Within DD-r²SCAN, a Sr dopant on a Ga site in monoclinic Ga2O3 (Ga site with 6 O ligands, mean bond length 2.00 Å, net spin moment 1 μB when the charge is 0 and 0 μB when it is -1) (remark: the same atoms are lower as another defect; the host also self-traps holes; such values missed their lab check) is found to have a vertical emission energy for radiative capture of a hole by the defect in charge state -1 of 0.45 eV and a vertical absorption energy for exciting a valence band electron to the defect at charge 0 of 3.03 eV.